DFT results

With r2SCAN+rVV10, we obtain for adsorbed XeF$_{2}$ on bare Cu(100) (coverage 0.99 per nm², reacted: split into Xe (on Cu) and 2 × F (on Cu), 2 Xe-F bonds opened) a shortest interfacial Xe-Cu bond, adsorbate Xe to substrate Cu of 3.10 Å and a shortest interfacial F-Cu bond, adsorbate F to substrate Cu of 1.94 Å.